Computed values

Al7Ga16In8BiO48 (space group C2, monoclinic); DFT (r2SCAN); hole mass in the heaviest direction 24.52 mₑ; holes' distance to the next band at their edge 1.27 eV; holes' least distance to the next band, among the states near their edge 0.92 eV; distance from the holes' edge to the other spin's 0.00 eV
Cu2Pt3 (space group R-3m, rhombohedral); DFT (r2SCAN); shear modulus 78 GPa; Young's modulus 209 GPa
PdHf15C8N8 (space group P1, triclinic); DFT (r2SCAN); net moment 0.00 μB per atom
Cu2HfSn (space group Fm-3m); DFT (r2SCAN); bulk modulus 132 GPa
Ge2Te3 (space group P-3); DFT (r2SCAN); energy of formation -0.06 eV per atom
FeNi4Pt4 (space group I4/mmm), (211) surface; DFT (r2SCAN); surface energy 2.21 J/m²
HfSe (space group P-6m2, hexagonal), (11-20) slab; r2SCAN+rVV10; surface energy 1.88 J/m²
Ni4Ta3 (space group I4/mmm, tetragonal), (112) slab, no spin; DFT (r2SCAN); work function 4.16 eV